Calculations on the gas-phase ligand exchange MoH2Cp2 + Al(CH3)3 → MoH2(CH3)Cp + Al(CH3)2Cp with PBE0-D3(BJ)//ωB97X-D3(BJ) (remark: not checked against measurements) yield a H(products) − H(reactants) at 298 K of 240.4 kJ mol⁻¹.